We ran optB88-vdW//rev-vdW-DF2 on Al(CH3)3* → Al(CH3)2* + CH3* on Ru(0001) precovered with 11.8 F atoms/nm² (lateral cell area: 1.02 nm²) (remark: the same calculation in rev-vdW-DF2 missed its lab check on clean surfaces' barriers; it may split as it lands; no saddle, as the path falls straight to the products; the top lies below the separated reactants or products) and found that its energy of the proposed path's top above the adsorbed reactant is -0.27 eV.

We ran r2SCAN ΔSCF on HSE06 geometries on a Ga atom (bonded to 3 O at 1.80 to 1.94 Å and 1 N at 1.85 Å; bonded to the added N; 0.7 Å into the amorphous InGaZnO4 from the interface) at an O vacancy with 2 N in place of 2 O beside it (charge +2; 0.8 Å into the amorphous InGaZnO4 from the interface) in a stack of a-Al2O3 on a-InGaZnO4 (remark: atoms' shifts narrowly missed their lab check; one small model of the interface; includes a wider rearrangement of the stack) and found that its core-level Ga 2p binding-energy shift (relative to the same atom without the defect) is 0.72 eV.

We ran PBEsol + spin-orbit coupling + Landauer transport on the (42-61) twin grain boundary in WC (remark: the same calculation in r2SCAN missed its lab check on pure metals' clean boundaries; a lower structure may exist) and found that its specific resistance is 8.61 fΩ m², its mean electron reflection probability is 70.2 % and its Landauer conductance per area is 0.08152 ×10¹⁵ S/m².

When a Cr atom (bonded to 2 O and 2 Cl) of gaseous dichlorodioxochromium (CrO2Cl2) (isolated molecule) is calculated with all-electron r2SCAN ΔSCF on r2SCAN+rVV10 geometries (remark: less sure for a transition metal in a compound), the core-level Cr 2p3/2 binding-energy shift (relative to Cr bonded to 6 C in gaseous Cr(CO)6) is 5.12 eV.

We ran RPBE//rev-vdW-DF2 on the reaction HN(CH3)2* → CH3NHCH2* + H* on Co/Si-terminated CoSi2(110) and found that its activation barrier from the adsorbed reactant is 1.17 eV and its energy of the transition state relative to the gas-phase reactant is 0.66 eV.

We ran harmonic transition-state theory on optB88-vdW//rev-vdW-DF2 on the reaction Ti(CH3)Cl3* → TiCl3* + CH3* on Si-terminated C54-TiSi2(111) precovered with 5.9 I per nm² (1.36 nm² cell) (remark: the same calculation in rev-vdW-DF2 missed its lab check on clean surfaces' barriers; the layer has a lower arrangement that the search missed; any barrier to entering the layer is left out; only an estimate, as no saddle converged; may be too fast, as any rise to the separated fragments isn't counted) and found that its log10 of the reaction probability per collision from the gas (300 °C, if the layer doesn't block it) is -4.9.

When chromium-doped Hf0.5Zr0.5O2, antipolar orthorhombic phase (Pbca), 12.5% of cation sites doped, 3.12% of oxygen sites vacant as compensation (zero stress, one Hf14Zr14Cr4O62 special quasirandom structure (SQS)) is calculated with HSE06 on r2SCAN+rVV10 geometries (remark: not checked against measurements), the highest filled level relative to the polar Pca21 phase's (aligned at the anions) is 0.04 eV and the lowest empty level relative to the polar Pca21 phase's (aligned at the anions) is 0.31 eV.

We ran DFT (r2SCAN) on cleavage fracture on (0001) planes in Si [P63/mmc, no. 194] (hexagonal-diamond structure, d = 2.37 Å between the planes either side of the cut) (remark: on a k-mesh that may miss the band edges) and found that its theoretical band gap (at a rigid opening of 0.15 Å) is 0.67 eV, its theoretical band gap (at a rigid opening of 0.3 Å) is 0.70 eV, its theoretical band gap (at a rigid opening of 0.45 Å) is 0.70 eV, its theoretical band gap (at a rigid opening of 0.6 Å) is 0.62 eV, its theoretical band gap (at a rigid opening of 0.8 Å) is 0.50 eV and its theoretical band gap (at a rigid opening of 1.05 Å) is 0.32 eV.

We ran r2SCAN+rVV10 on the reaction Be (adatom) + Ga (top layer) → Be (top layer) + Ga (adatom) (incorporation of an adatom) on adsorbate-free GaSb(110) (lateral cell area of 1.58 nm²) and found that its mean length of the Be atom's bonds to the host (in the top layer) is 2.39 Å.

We ran r2SCAN+rVV10 on a stepped Ag(100) surface with a single Ru adatom at a close-packed step (remark: this method missed its lab check on metal adatoms; one such structure, met by chance) and found that its adsorption energy from the free atom, once it has entered or rearranged the surface is -3.839 eV.

When a rhenium-for-aluminum substitution (ReAl) in AlN (charge -1, spin 5/2, about C3v symmetry, nucleus: Al with 4 N at 1.89 Å, 5.14 Å from the atom with the most spin) is calculated with DD-PBE0 on HSE06 geometries (remark: the isotropic part lacks core polarization), the isotropic ²⁷Al hyperfine coupling a is 2.54 MHz and the axial ²⁷Al hyperfine coupling b (A∥ = a + 2b) is 0.28 MHz.

We ran r2SCAN+rVV10 with PBEsol's Born charges and ε∞ on anatase TiO2 with 1 Bi for Ti and 1 F for O in 16 formula units (lowest arrangement found, stress-free, space group P1, the ideal anatase cell's axes a ≤ b, single domain at 0 K and fixed strain) (remark: this method missed its lab check; functionals give different space groups; seems to include a switch that may be irreversible; the cell is polar, so this may be a frozen ferroelectric's response) and found that its permittivity between fields of ±1 MV/cm (along b) is 92.8, its polarization induced by 1 MV/cm (along b, in the stiffer sense) is 5.44 μC/cm², its energy density stored at 1 MV/cm (along b, in the stiffer sense) is 2.69 J/cm³, its polarization induced by 1 MV/cm (along b, in the softer sense) is 10.82 μC/cm² and its energy density stored at 1 MV/cm (along b, in the softer sense) is 3.24 J/cm³.

When the splitting of the germanium–oxygen bond in GeH3-OH by an F⁻ ion in water (associative pathway, 3 additional explicit waters, etchant concentration 1 mol/L) is calculated with DLPNO-CCSD(T)/CBS//B3LYP-D4 plus ωB97M-V/SMD solvation (remark: this method missed its lab check; no saddle was found, so a constrained structure stands in for it; in ωB97M-V/SMD it lies below a neighboring minimum, so is no barrier from that side; a structure keeps a stray imaginary mode), the Gibbs energy of the second transition state relative to the separated reactants (Ge-O breaks and H transfer, 25 °C) is 87.7 kJ/mol.

When Al on Ga's site next to Si on Ga's site in wurtzite GaN [P63mc] (charge +1, Cs symmetry, atom: the defect's Si, with 4 N as neighbours) is calculated with DFT (r2SCAN) (remark: further local modes may be missing), the on-site force constant (stiffest axis, with all other atoms held) is 30.2 eV/Å², the on-site force constant (middle axis, with all other atoms held) is 29.8 eV/Å² and the on-site force constant (softest axis, with all other atoms held) is 28.4 eV/Å².

We ran DD-r2SCAN on the aluminum-sulfur pair (AlSi–SO) in quartz (SiO2) [P3221, no. 154] (lowest-energy configuration for each charge state) (remark: the supercell may bias an open shell's anisotropy; not checked against measurements) and found that its lowest principal value of the elastic dipole (positive if it expands the crystal) (charge 0) is 1.5 eV, its middle principal value of the elastic dipole (positive if it expands the crystal) (charge 0) is 4.8 eV and its highest principal value of the elastic dipole (positive if it expands the crystal) (charge 0) is 9.5 eV.

When thermal ALD of TiSi on Si-terminated TiSi(210) (axes b < c < a) from Ti(CH3)2Cp2, then SiH2I2 (doses: 10 Pa for 2 s then 100 Pa for 10 s, with 5 s purges) is calculated with a mean-field microkinetic model on r2SCAN+rVV10//rev-vdW-DF2 (worse than guessing on published processes) (remark: this model missed its lab check; growth from the precursor alone may be false; the model has no sink for the precursor's carbon, so any that stays limits growth; some by-products' volatility is assumed; no growth of TiSi, with solid SiC favoured; that may be false, as this functional puts deposition too far uphill), the net Si growth per cycle (100 °C) is 0.00 atoms/nm², the net Ti growth per cycle (100 °C) is 0.00 atoms/nm², the net Si growth per cycle (200 °C) is 0.00 atoms/nm², the net Ti growth per cycle (200 °C) is 0.00 atoms/nm², the net Si growth per cycle (400 °C) is 0.00 atoms/nm² and the net Ti growth per cycle (400 °C) is 0.00 atoms/nm².